Computed values

2×1-reconstructed clean Si(001) surface at −1.5% biaxial in-plane strain, reaction Ge (second layer) + Si (top layer) → Ge (top layer) + Si (second layer) (direct exchange between the top two layers; the two bonded atoms swap places directly, with no adatom or vacancy to help), 2.29 nm² surface cell by transition-state theory on RPBE//r2SCAN+rVV10 (remark: not checked against measurements; a bare dimer is flat rather than buckled in some state) -> lg(k/s⁻¹) at 400 °C 3.8, lg(k/s⁻¹) at 600 °C 6.0, lg(k/s⁻¹) at 800 °C 7.4, lg(k/s⁻¹) at 1000 °C 8.3
amorphous SiO2 with 4.1 OH per nm², reaction O-H* + SiH2I2 → O-SiHI2* + H2 (first ligand exchange), 1.45 nm² cell by transition-state theory on HSE06-D3(BJ)//r2SCAN+rVV10 (remark: r2SCAN+rVV10 missed its lab check on barriers; a lower path may exist; one patch of a glass that a learned potential made) -> log10(k/s⁻¹) from the adsorbed state at 400 °C 1.5
bare m-HfO$_{2}$($\bar{1}$11) surface, etch step *Hf + *OH + HBr(g) → *Hf-Br + H2O(g) (HBr turning OH into H2O; once the site has reacted with 1 HBr), 1.31 nm² surface cell by transition-state theory on r2SCAN+rVV10 (remark: not checked against measurements; the products lie above the transition state) -> log10(k/s⁻¹) from the adsorbed state at 25 °C 10.6, log10(k/s⁻¹) from the adsorbed state at 250 °C 11.4, log10(k/s⁻¹) from the adsorbed state at 600 °C 11.8
otherwise H-covered Si(001)-2×1, reaction AsH2* + H* → AsH* + H2(g) (elimination from an adsorbed fragment; the group's H leaves with the other site's H, and its As atom bonds to that site) at the two atoms of one dimer (Si-AsH2 and Si-H), 2.36 nm² cell by transition-state theory on r2SCAN+rVV10 (remark: not checked against measurements; a structure isn't fully relaxed) -> lg(k/s⁻¹) at 400 °C -3.8, lg(k/s⁻¹) at 600 °C 0.5, lg(k/s⁻¹) at 800 °C 3.2, lg(k/s⁻¹) at 1000 °C 5.1
2×1-reconstructed clean Ge(001) surface at +1.5% biaxial in-plane strain, reaction BH3(g) → BH2* + H* (dissociative adsorption) at the two atoms of one dimer (bare Ge and bare Ge), 2.64 nm² surface cell by transition-state theory on RPBE//r2SCAN+rVV10 (remark: r2SCAN+rVV10 missed its lab check on barriers) -> log10(k/s⁻¹) from the adsorbed state at 300 °C 11.6, log10(k/s⁻¹) from the adsorbed state at 400 °C 11.8, log10(k/s⁻¹) from the adsorbed state at 500 °C 12.0
hydroxylated monoclinic ZrO2(-111), with 4.5 bridging OH per nm², reaction O-H* + Hf(NMe2)4 → O-Hf(NMe2)3* + HNMe2 (first ligand exchange), 1.33 nm² cell by transition-state theory on HSE06-D3(BJ)//r2SCAN+rVV10 (remark: r2SCAN+rVV10 missed its lab check on barriers) -> log10(k/s⁻¹) from the adsorbed state at 100 °C 11.5, log10(k/s⁻¹) from the adsorbed state at 200 °C 11.9, log10(k/s⁻¹) from the adsorbed state at 300 °C 12.1, log10(k/s⁻¹) from the adsorbed state at 400 °C 12.2
β-Si$_{3}$N$_{4}$(0001), bare, reaction HfCl3* → HfCl2* + Cl* (further dissociation; following HfCl4 → HfCl3* + Cl*; the grafted Hf is bonded to three N of the surface), 1.50 nm² surface cell by transition-state theory on rev-vdW-DF2//r2SCAN+rVV10 (remark: not checked against measurements) -> lg(k/s⁻¹) at 100 °C 3.0, lg(k/s⁻¹) at 200 °C 5.0, lg(k/s⁻¹) at 300 °C 6.4, lg(k/s⁻¹) at 400 °C 7.3